Simulation summary

- (111) facet of SrF<sub>2</sub>, reaction Sr* + 2 F* + 2 CH3COOH(g) → Sr vacancy + Sr(CH3COO)2(g) + 2 HF(g) at a top Sr atom (originally bonded to 7 F), periodic surface cell, 1.29 nm² in area: HSE06-D3(BJ)//r2SCAN+rVV10 (remark: r2SCAN+rVV10 missed its lab check on which materials etch) overall ΔE per removed atom 5.87 eV
- Co/Si-terminated CoSi<sub>2</sub>(110) with one Co atom 3.8 Å below the surface replaced by S: BEEF-vdW on rescaled rev-vdW-DF2 geometries (remark: the same calculation in rev-vdW-DF2 missed its lab check on pure metals) formation energy of substitutional S from gaseous H<sub>2</sub>S, yielding H<sub>2</sub> gas and ferromagnetic bulk Co 2.19 eV
- antimonselite (Sb<sub>2</sub>Se<sub>3</sub>), Pt interstitial defect (Pt<sub>i</sub>): r2SCAN+rVV10 (remark: this charge state isn't settled) Q<sub>Bader</sub>(Pt), q = +4 0.04 e, Q<sub>Bader</sub>(Pt), q = +2 -0.11 e, Q<sub>Bader</sub>(Pt), q = 0 -0.41 e, Q<sub>Bader</sub>(Pt), q = -2 -0.58 e, Q<sub>Bader</sub>(Pt), q = -4 -0.62 e
- alpha-Al2O3 in R-3c, Ge on Al's site next to Zr on Al's site, charge +1, spin 1/2, about C3 symmetry: HSE (remark: this charge is never the stable one) total aluminum spin population 0.02 electrons, total germanium spin population 0.38 electrons, total oxygen spin population 0.55 electrons, total zirconium spin population 0.06 electrons
- α-cristobalite SiO<sub>2</sub>(101) slab with single (Q3) silanols at a coverage of 4.9 nm⁻², C atom (in a molecule with no bond to the surface; bonded to 3 H and N; one of 4 alike) of intact adsorbed Zr(NEtMe)4, adsorbate coverage of 0.61 per nm²: r2SCAN ΔSCF on r2SCAN+rVV10 geometries (remark: not checked against measurements; at best metastable, as a reacted form is lower) C 1s core-level binding-energy shift relative to C bonded to 3 H and N in gaseous Zr(NEtMe)4, averaged over 4 such atoms 0.10 eV, initial-state part of the C 1s shift (relative to C bonded to 3 H and N in gaseous Zr(NEtMe)4, a mean over 4 such atoms) 0.44 eV, final-state (screening) part of the C 1s shift (relative to C bonded to 3 H and N in gaseous Zr(NEtMe)4, a mean over 4 such atoms) -0.34 eV
- heterobilayer of HfSSe atop SnS<sub>2</sub> obtained from AbC CaB stacking by shifting the upper layer 1/6 of the cell's long diagonal, Se-Hf-S from the bottom, lateral sites named A, B, C from below, anions in upper case, cations in lower case, layers strained to a common in-plane lattice, AbC AbC at 1/3: r2SCAN+rVV10 (remark: not checked against measurements) stacking energy relative to AbC AbC 49.72 meV per unit cell, interlayer distance between facing atomic planes 3.476 Å, ΔV (top vacuum − bottom vacuum) -3.8 mV
- Mo((CH3)3CN)2Cl2 adsorbed on Mo(110) precovered with 9.1 NH per nm², slab area 1.75 × 10⁻¹⁴ cm² per cell: rev-vdW-DF2 (remark: this method missed its lab check on clean surfaces; the layer rearranges into a higher form than its reference, and a lower one may exist; an adsorbed state may be short-lived; it may split as it lands; the layer has a lower arrangement that the search missed) shift in adsorption energy vs. the clean surface (positive if weaker) 2.16 eV
- surface step CHCHCHCCH* + O* → CHCCHCHC* + OH* on the (111) face of copper: RPBE//rev-vdW-DF2 (remark: not checked against measurements) energy of reaction with all species adsorbed separately -0.06 eV